With r2SCAN-D4//ωB97X-D3(BJ), we obtain for the exit-channel complex of the gas-phase InH(CH3)2 + AlH3 → InH2(CH3) + AlH2(CH3) ligand exchange (singlet spin state) (remark: not checked against measurements) an enthalpy at 298 K with respect to the infinitely separated reactants of -154.8 kJ/mol.
Calculations on the product complex of the gas-phase ligand exchange Co(Me-amd)2 + SiH2Cl2 → Co(Me-amd)Cl + SiH2ClN(C(CH3)(NCH3))(CH3) (quartet; Me-amd: N,N'-dimethylacetamidinate) with ωB97M-V//ωB97X-D3(BJ) (remark: not checked against measurements) yield an enthalpy at 298 K with respect to the infinitely separated reactants of -103.7 kJ/mol.
Calculations on the product complex of the gas-phase protolysis Pt(MeCp)(CH3)3 + PH3 → Pt(CH3)3(PH2) + MeCpH (singlet; MeCpH: 1-methylcyclopentadiene) with ωB97M-V//ωB97X-D3(BJ) (remark: not checked against measurements) yield an enthalpy at 298 K with respect to the infinitely separated reactants of 45.1 kJ/mol.
With r2SCAN-D4//ωB97X-D3(BJ), we obtain for the pre-reaction complex of the gas-phase ligand exchange HfF4 + SiCl(CH3)3 → HfClF3 + SiF(CH3)3 (singlet spin state) (remark: not checked against measurements) an enthalpy at 298 K with respect to the infinitely separated reactants of -42.0 kJ/mol.
Calculations on the reactant complex of the gas-phase oxygen transfer NbCp(CO)3 + N2O → NbOCp(CO)3 + N2 (singlet) with PBE0-D3(BJ)//ωB97X-D3(BJ) (remark: not checked against measurements) yield an enthalpy at 298 K with respect to the infinitely separated reactants of -27.9 kJ/mol.
Calculations on the product complex of the gas-phase ligand exchange Ir(acac)(cod) + TiCl4 → Ir(cod)Cl + Ti(acac)Cl3 (singlet; acac: acetylacetonate, cod: 1,5-cyclooctadiene) with r2SCAN-D4//ωB97X-D3(BJ) (remark: not checked against measurements) yield an enthalpy at 298 K with respect to the infinitely separated reactants of -106.1 kJ/mol.
Calculations on the exit-channel complex of the gas-phase WBr5 + Al(CH3)3 → W(CH3)Br4 + Al(CH3)2Br ligand exchange (spin-1/2 state) with r2SCAN-D4//ωB97X-D3(BJ) (remark: not checked against measurements; strong spin-orbit coupling is left out) yield an enthalpy at 298 K with respect to the infinitely separated reactants of -131.6 kJ/mol.
With PBE0-D3(BJ)//ωB97X-D3(BJ), we obtain for the product complex of the gas-phase ligand exchange Ru(acac)2(CO)2 + AlH3 → RuH(acac)(CO)2 + AlH2(acac) (singlet; acac: acetylacetonate) (remark: not checked against measurements) an enthalpy at 298 K with respect to the infinitely separated reactants of -313.3 kJ/mol.
With ωB97M-V//ωB97X-D3(BJ), we obtain for the pre-reaction complex of the gas-phase ligand exchange TaH(CH3O)4 + AlH3 → TaH2(CH3O)3 + AlH2(CH3O) (singlet spin state) (remark: not checked against measurements) an enthalpy at 298 K with respect to the infinitely separated reactants of -129.1 kJ/mol.
Calculations on the reactant complex of the gas-phase protolysis Sn(OH)3Cl + H2O → Sn(OH)4 + HCl (singlet) with ωB97M-V//ωB97X-D3(BJ) (remark: not checked against measurements) yield an enthalpy at 298 K with respect to the infinitely separated reactants of -52.5 kJ/mol.
With PW6B95-D3(BJ)//ωB97X-D3(BJ), we obtain for the reactant complex of the gas-phase protolysis Co(tmeda)Cl2 + CH3CH(CH3)OH → Co(CH3CH(CH3)O)(tmeda)Cl + HCl (quartet; tmeda: tetramethylethylenediamine) (remark: not checked against measurements) an enthalpy at 298 K with respect to the infinitely separated reactants of -52.7 kJ/mol.
With ωB97M-V//ωB97X-D3(BJ), we obtain for the product complex for the gas-phase protonolysis reaction Si(NH2)3(OCH3) + NH3 → Si(NH2)4 + CH3OH (singlet spin state) (remark: not checked against measurements) an enthalpy at 298 K with respect to the infinitely separated reactants of 20.8 kJ/mol.
With PW6B95-D3(BJ)//ωB97X-D3(BJ), we obtain for the pre-reaction complex of the gas-phase oxidative addition PtCl2(CO) + SiHCl3 → PtH(SiCl3)Cl2(CO) (singlet spin state) (remark: not checked against measurements) an enthalpy at 298 K with respect to the infinitely separated reactants of -71.6 kJ/mol.
With r2SCAN-D4//ωB97X-D3(BJ), we obtain for the pre-reaction complex of the gas-phase protolysis HfCl3F + HF → HfCl2F2 + HCl (singlet spin state) (remark: not checked against measurements) an enthalpy at 298 K with respect to the infinitely separated reactants of -34.9 kJ/mol.
Calculations on the pre-reaction complex of the gas-phase ligand exchange Ru(CH3)2Cl2 + Al(CH3)3 → Ru(CH3)3Cl + Al(CH3)2Cl (triplet multiplicity) with r2SCAN-D4//ωB97X-D3(BJ) (remark: not checked against measurements) yield an enthalpy at 298 K with respect to the infinitely separated reactants of -78.5 kJ/mol.
Calculations on the gas-phase O + Hf(CH3O)4 abstraction product complex before dissociation into Hf(CH3O)3(HCHO) and OH (triplet multiplicity) with PBE0-D3(BJ)//ωB97X-D3(BJ) (remark: not checked against measurements) yield an enthalpy at 298 K with respect to the infinitely separated reactants of -113.1 kJ/mol.
With PBE0-D3(BJ)//ωB97X-D3(BJ), we obtain for the reactant complex of the gas-phase oxidative addition Ir(hfac)(CO) + N2H4 → Ir(hfac)(NH2)2(CO) (singlet; hfac: hexafluoroacetylacetonate) (remark: not checked against measurements) an enthalpy at 298 K with respect to the infinitely separated reactants of -231.0 kJ/mol.
Calculations on the exit-channel complex of the gas-phase Ti(CH3)Cl3 + Al(C2H5)3 → Ti(C2H5)Cl3 + Al(C2H5)2(CH3) ligand exchange (singlet spin state) with PBE0-D3(BJ)//ωB97X-D3(BJ) (remark: not checked against measurements) yield an enthalpy at 298 K with respect to the infinitely separated reactants of -49.3 kJ/mol.
Calculations on an intermediate of the gas-phase addition MoO2(acac)2 + BCl3 → MoO(BCl2O)(acac)2Cl (singlet, with both the old and the new bonds; acac: acetylacetonate) with r2SCAN-D4//ωB97X-D3(BJ) (remark: not checked against measurements) yield an enthalpy at 298 K with respect to the infinitely separated reactants of -32.2 kJ/mol.
Calculations on the product complex of the gas-phase protolysis RhF6 + CH3C(O)OH → Rh(CH3C(O)O)F5 + HF (quartet) with PW6B95-D3(BJ)//ωB97X-D3(BJ) (remark: not checked against measurements) yield an enthalpy at 298 K with respect to the infinitely separated reactants of -122.5 kJ/mol.
With r2SCAN-D4//ωB97X-D3(BJ), we obtain for the reactant complex of the gas-phase insertion Al(CH3)2Cl + SiHCl → Al(SiHClCH3)(CH3)Cl (singlet) (remark: not checked against measurements) an enthalpy at 298 K with respect to the infinitely separated reactants of -110.7 kJ/mol.